Formula & Symmetry & Case & Method & Remark & Result \\
\hline
tantalum boride (TaB$_{2}$) & No. 191 & $\mathrm{Cu_{i}}$ migration & HSE06 on r2SCAN geometries & not checked against measurements; a hybrid on so coarse a k-mesh is unreliable in a metal & E$_{m}$ (3D) 3.63 eV \\
Nb & - & vacancy-mediated Co diffusion on the Nb sublattice, path: the lowest for long-range travel & GGA-PBEsol & an unconfirmed saddle & E$_{m}$ 1.52 eV \\
tungsten silicide (WSi$_{2}$) & No. 139 & $\mathrm{In_{i}}$ migration & RPBE on r2SCAN geometries & not checked against measurements; a lower, disordered structure isn't counted & activation energy for migration within the (001) plane 1.90 eV; upper bound on the 3D migration barrier 3.40 eV \\
Rh & No. 225 & vacancy-assisted Al migration, on the Rh sublattice, in a pair with one Rh vacancy & PBEsol on r2SCAN geometries & not checked against measurements & E$_{m}$ (3D) 1.84 eV; energy of the highest solute–vacancy exchange transition state above the lowest-energy solute–vacancy pair 0.78 eV; solute–vacancy binding enthalpy at 0 K (positive when the pair is bound) 0.08 eV \\
diffusion of the Co self-interstitial along the Σ11 (113)[1-10] symmetric tilt grain boundary in fluorite CoSi2 & - & - & GGA-PBEsol & not checked against measurements; a path might leave an antisite behind; may depend on the cell's width & activation energy for migration along [33-2] 2.82 eV; minimum migration barrier over directions, relative to the bulk value -0.40 eV; migration barrier in the easiest direction minus the bulk's, plus the segregation energy -0.27 eV \\
Si & - & $\mathrm{Ta_{i}}$ migration, path: the lowest for long-range travel, charge +1 & r2SCAN meta-GGA & - & E$_{m}$ 2.33 eV \\
TiB2 & P6/mmm & Ni migration by the interstitial mechanism & PBEsol on r2SCAN geometries & not checked against measurements & activation energy for migration within the (001) plane 0.34 eV; upper bound on the 3D migration barrier 1.40 eV \\
diffusion of the pair of substitutional Cr and a vacancy on Al sites along the (10-14) twin boundary in corundum Al2O3 & - & net charge -3 e & r2SCAN meta-GGA & not checked against measurements; no finite-size charge correction; the two grains differ in potential & activation energy for migration along [-12-10] 2.54 eV; activation energy for migration along [-2021] 2.46 eV; minimum migration barrier over directions, relative to the bulk value -0.54 eV \\
NiAl intermetallic & No. 221 & vacancy-assisted Zn migration, on the Al sublattice, in a pair with one Al vacancy & r2SCAN meta-GGA & not checked against measurements; an upper bound; activation energies built on it missed their lab check & E$_{m}$ (3D) 2.15 eV; energy of the highest solute–vacancy exchange transition state above the lowest-energy solute–vacancy pair 1.91 eV \\
Ru & - & vacancy-mediated vanadium diffusion on the Ru sublattice, path: the lowest for long-range travel & r2SCAN meta-GGA & - & E$_{m}$ 2.02 eV \\
baddeleyite (ZrO$_{2}$) & - & $\mathrm{C_{i}}$ migration, path: the lowest for long-range travel within one plane, charge -2 & DD-r2SCAN & not checked against measurements & E$_{m}$ 2.03 eV; ΔV$_{m}$ (> 0 if the migration barrier rises under compression) -0.8 Å3; ∂E$_{m}$/∂ε$_{biax}$ in the (001) plane, tensile strain positive -140 meV/%; strain derivative of the migration barrier for uniaxial stress along [100] (tensile strain positive) -49 meV/% \\
diffusion of the Ti self-interstitial along the coherent interface of C54 TiSi2(001) with O-terminated α-quartz SiO2(0001) & - & SiO$_{2}$ strained -2.9% and -3.4% to fit a 1:1 ratio of surface cells at 0.1° rotation, in the setting with a shortest and c longest & GGA-PBEsol & the same calculation in r2SCAN missed its lab check; an idealized interface; metastable, as the host can rebuild around the defect; a path might leave an antisite behind; not relaxed in its magnetic state; may depend on the cell's width & activation energy for migration along [110] 1.63 eV; E$_{m}$ (in-plane, ⊥ [110]) 1.63 eV; minimum migration barrier over directions, relative to the bulk value 0.55 eV; migration barrier in the easiest direction minus the bulk's, plus the segregation energy -2.83 eV \\
molybdenum nitride (Mo$_{2}$N) & No. 141 & $\mathrm{Co_{i}}$ migration & optB86b-vdW on r2SCAN geometries & not checked against measurements; the host's order may not be its lowest; the perfect host can distort, which makes this less sure; a lower, rearranged form of the interstitial may be missing & E$_{m}$ (3D) 1.80 eV; solution energy at the highest saddle point, relative to bulk Co 4.17 eV \\
tantalum carbide (TaC) & No. 225 & $\mathrm{Zn_{i}}$ migration & r2SCAN meta-GGA & not checked against measurements & E$_{m}$ (3D) 2.23 eV; solution energy at the highest saddle point, relative to bulk Zn 10.32 eV \\
diffusion of the Ni vacancy along the (110) twin boundary in MnP-type NiSi & - & - & r2SCAN meta-GGA & not checked against measurements & activation energy for migration along [001] 1.82 eV; activation energy for migration along [1-10] 1.82 eV; minimum migration barrier over directions, relative to the bulk value -0.30 eV; migration barrier in the easiest direction minus the bulk's, plus the segregation energy -0.74 eV \\
Al3Ta & I4/mmm & Al-Ta divacancy, D022 structure & RPBE & the same calculation in r2SCAN missed its lab check on diffusion in compounds; a lower path may exist & in-plane migration energy E$_{m}$ (⊥ c) 2.28 eV; activation enthalpy of diffusion perpendicular to c, ΔH$_{f}$ + ΔH$_{m}$, at stoichiometry and 300 °C 4.70 eV; activation energy for migration along [001] 3.33 eV; defect formation energy plus migration barrier along the c axis, stoichiometric crystal at 300 °C 5.74 eV; migration barrier along the c axis relative to the lowest metastable state on the path 3.03 eV \\